First-principles data

compound, symmetry, case, method, workfunction [eV], observed
KZrTe2, "R-3m, No. 166", (0001) face, r²SCAN+rVV10, 2.05, -
YRuB2, Pnma, (101) surface, PBE, 2.52, -
LaRuSi, "P4/nmm, No. 129", (001) face, r²SCAN, 2.32, -
LaPd2Tl, Fm-3m, (110) surface, r²SCAN, 2.94, -
AgAuCd2, Fm-3m, (110) surface, PBE, 4.42, -
rock-salt ThN, -, (100) face, r²SCAN, 2.23, ThN (Fm-3m): work function 3.1 eV
VCr, P4/nmm, "(100) surface, no spin", PBE, 3.97, -
MgCuGe, "P4/nmm, No. 129", (101) face, PBE, 3.59, -